DFT results

crystal; symmetry; system; functional; remark; result
LaCu2GaGe; P4/nmm; -; HSE; -; DOS near EF (about ±0.4 eV) 0.342 states/eV per atom
beta′-Mg9Si5; -; magnesium-site zinc (Zn(Mg)) (4-fold site), 1/18 substitution; r2SCAN+rVV10; -; DOS near EF (about ±0.4 eV) 0.071 states/eV per atom
CaIrO3; Cmcm; Bi substituting for Ir, 1 in 6; TM; -; DOS near EF (about ±0.4 eV) 0.451 states/eV per atom
hexagonal Hf3Sb3Ti2; P63/mcm; titanium-site niobium (Nb(Ti)), 12.5% Nb-doped; HSEsol; -; DOS near EF (about ±0.4 eV) 0.606 states/eV per atom
orthorhombic SbZr; Cmcm; neutral interstitial hydrogen atom (H(i)), periodic cell with 36 atoms; GGA-PBEsol; -; DOS near EF (about ±0.4 eV) 0.568 states/eV per atom
trigonal Ba3Hf2O9Y; P-3m1; barium-site potassium (K(Ba)) (site 1 of 2), 16.7% K-doped; MN15-L; -; DOS near EF (about ±0.4 eV) 0.652 states/eV per atom
trigonal Pt3Si6Ti; P3m1; neutral platinum self-interstitial (Pt(i)), periodic cell with 30 atoms; r²SCAN; -; DOS near EF (about ±0.4 eV) 0.322 states/eV per atom
Mg2Sc3Hf; P4/mmm; In substituting for Mg, 1 in 8; GGA-PBEsol; -; DOS near EF (about ±0.4 eV) 1.069 states/eV per atom
monoclinic Au11BaZn; C2/m; gold-site indium (In(Au)) (next to 8 Au and 2 Zn), 4.55% In-doped; HSE; -; DOS near EF (about ±0.4 eV) 0.236 states/eV per atom
Zr2Pd9Cu; P4/mmm; Ti substituting for Zr, 1 in 4; r2SCAN+D3(BJ)-ATM; -; DOS near EF (about ±0.4 eV) 0.607 states/eV per atom
tetragonal AuCu2Pd5; I4/mmm; -; r²SCAN; -; DOS near EF (about ±0.4 eV) 0.818 states/eV per atom
Fe2CoPt; P-6m2; -; WC; -; "DOS near EF (about ±0.4 eV) 1.080 states/eV per atom; spin polarisation near the Fermi level -54.09 %; largest local magnetic moment (spin contribution) 2.736 μ_B"
YCo9Si2; I41/amd; Pt substituting for Co (12-fold site), 1 in 18; GGA-PBEsol; -; "DOS near EF (about ±0.4 eV) 1.159 states/eV per atom; spin polarisation near the Fermi level -37.33 %; total magnetization of the cell 17.15 μ_B; largest local magnetic moment (spin contribution) 1.114 μ_B"
tetragonal As2IrLaPd; P4/nmm; lanthanum-site strontium (Sr(La)), 1/8 substitution; BEEF-vdW; -; DOS near EF (about ±0.4 eV) 0.508 states/eV per atom
La2RuSi; R3m; neutral B interstitial, 28-atom cell; GGA-PBEsol; doubtful: the average over energy may be far from the value at the Fermi level itself, and can even change the other way; DOS near EF (about ±0.4 eV) 0.977 states/eV per atom
trigonal CSc2; P-3m1; -; vdW-DF2; -; DOS near EF (about ±0.4 eV) 0.896 states/eV per atom
orthorhombic Ga2Sc5Te; Fmmm; gallium-site aluminum (Al(Ga)), 1/8 substitution; GGA-PBEsol; -; DOS near EF (about ±0.4 eV) 1.172 states/eV per atom
trigonal AlGe2MgY; P3m1; magnesium-site lithium (Li(Mg)), 25% Li-doped; r2SCAN+SOC; -; DOS near EF (about ±0.4 eV) 0.189 states/eV per atom
Ta3V3Rh2; R32; neutral Ta-on-Rh antisite, 32-atom cell; HSE; -; DOS near EF (about ±0.4 eV) 0.549 states/eV per atom
AuAg2In; P-3m1; neutral Au vacancy, 36-atom cell; HSE; doubtful; DOS near EF (about ±0.4 eV) 0.240 states/eV per atom
D022 NbAl3; I4/mmm; Rh substituting for Nb, 1 in 9; HSE; -; DOS near EF (about ±0.4 eV) 0.126 states/eV per atom
tetragonal Cu2NiPt; I4/mmm; -; AM05; -; DOS near EF (about ±0.4 eV) 1.413 states/eV per atom
tetragonal GaPd14V; P4/mmm; neutral vacancy on the palladium sublattice (v(Pd)) (site 3 of 5), periodic cell with 32 atoms; BEEF-vdW; -; "DOS near EF (about ±0.4 eV) 1.180 states/eV per atom; spin polarisation near the Fermi level 13.87 %; total magnetization of the cell 1.779 μ_B; largest local magnetic moment (spin contribution) 1.072 μ_B"
cubic Fe11Si5; Pm-3m; silicon-site vanadium (site 1 of 3), 20% V-doped; WC; -; "DOS near EF (about ±0.4 eV) 0.783 states/eV per atom; spin polarisation near the Fermi level 35.89 %; total magnetization of the cell 13.03 μ_B; largest local magnetic moment (spin contribution) 2.480 μ_B"
hexagonal Cu3Ga2Mg; P63/mmc; magnesium-site silver (Ag(Mg)), 1/6 substitution; r2SCAN+SOC; -; DOS near EF (about ±0.4 eV) 0.260 states/eV per atom
hexagonal As3Sr5; P63/mcm; -; r²SCAN; -; DOS near EF (about ±0.4 eV) 0.247 states/eV per atom
rhombohedral PtS4Se3Y8; R-3m; neutral sulfur-on-selenium antisite defect (S(Se)), periodic cell with 32 atoms; r2SCAN+SOC; -; DOS near EF (about ±0.4 eV) 0.440 states/eV per atom
tetragonal Cu4Sc3Y; P4/mmm; scandium-site tantalum (Ta(Sc)) (site 3 of 3), 1/12 substitution; optPBE-vdW; doubtful: the average over energy may be far from the value at the Fermi level itself, and can even change the other way; DOS near EF (about ±0.4 eV) 0.874 states/eV per atom
monoclinic B3GaN2P2; Cm; -; r²SCAN; -; DOS near EF (about ±0.4 eV) 0.105 states/eV per atom
orthorhombic ordered Zr2Al0.25In0.75; Imm2; -; GGA-PBEsol; -; "DOS near EF (about ±0.4 eV) 0.985 states/eV per atom; GH 51.30 GPa; E_VRH 133.0 GPa; largest normal-mode wavenumber at the simulation cell's Brillouin-zone center 279.0 cm^-1; enthalpy of mixing ΔH_mix from the P63/mmc end members Zr2In and Zr2Al 2.578 meV atom⁻¹; Poisson's ratio νH in the Hill approximation 0.296"
tetragonal Ba2CuIrO6; I4/m; -; r²SCAN; not the ground state; "DOS near EF (about ±0.4 eV) 0.314 states/eV per atom; spin polarisation near the Fermi level 50.59 %; largest local magnetic moment (spin contribution) 1.291 μ_B"
tetragonal Cu4Nb5Si4; I4/m; copper-site palladium (Pd(Cu)), 1/12 substitution; HSE; -; DOS near EF (about ±0.4 eV) 0.267 states/eV per atom